Computed values

HfW2MoS8 in P-6m2 was studied in PBE+D3(BJ), where its formation energy per atom equals -1.0 eV atom⁻¹.